Computed values

| Compound | Space group | Functional | Magnetization M [Bohr magnetons per atom] |
|---|---|---|---|
| L21 NbRu2Sn | - | PBEsol | 0.00 |
| Be2F5Na | C2 | r²SCAN+rVV10 | 0.00 |